Formula & Symmetry & Case & Functional & Remark & Result \\
\hline
SrPd$_2$InSi & No. 129 & neutral native Pd interstitial, 30-atom cell, chemical potentials of the pure elements & r2SCAN & - & energy of formation 0.8 eV \\
purple plague (AuAl$_2$) & No. 225 & - & r²SCAN+rVV10 & - & density of electronic states g(E) within roughly 0.4 eV on either side of the Fermi level 0.287 states/eV per atom \\
ZrRuAl & Cmcm & (100) surface, 8.2 Å film & HSE06 & - & density of electronic states g(E) within roughly 0.2 eV on either side of the Fermi level 0.412 states/eV per atom \\
TaRhCoZn(110) surface & No. 216 & t$_{film}$ = 4.2 Å & HSE06 & - & density of electronic states g(E) within roughly 0.2 eV on either side of the Fermi level 0.423 states/eV per atom; spin polarization near the Fermi level -35.44 %; maximum site-projected spin moment 1.583 μ_B \\
MgTiN$_2$ & No. 166 & - & PBEsol & - & formation enthalpy -1.5 eV atom⁻¹ \\
Pb$_2$CdSe$_2$Te & No. 164 & neutral Te-on-Pb antisite defect, 24-atom cell, chemical potentials of the pure elements & PBEsol & - & energy of formation 1.5 eV \\
YbPb(101) surface & No. 123 & t$_{film}$ = 8.3 Å & MS-PBEl & doubtful: it includes the strain energy of another functional's geometry & E$_{surf}$ 0.6 J/m^2 \\
SiTe$_2$ & - & Al substituting for Si in a sheet, 1 out of 8 & TM & doubtful: it includes the strain energy of another functional's geometry & substitutional energy -0.2 eV \\
Ba$_2$YCu$_4$O$_8$ & No. 65 & Li substituting for Cu (site 1 of 2), with 25% lithium & PBEsol & - & density of electronic states g(E) within roughly 0.4 eV on either side of the Fermi level 0.621 states/eV per atom \\
Fe2Sb3 & R-3c & (10-11) surface, 10.4 Å film & r2SCAN & doubtful & work function 4.6 eV \\
Y$_2$RhPd(110) surface & No. 225 & t$_{film}$ = 4.8 Å & mBEEF & doubtful: it includes the strain energy of another functional's geometry & E$_{surf}$ 1.0 J/m^2 \\
Cs$_2$TiF$_4$Cl$_2$(010) surface & No. 12 & t$_{film}$ = 10.3 Å & HSE06 & - & theoretical smallest direct gap 4.784 eV \\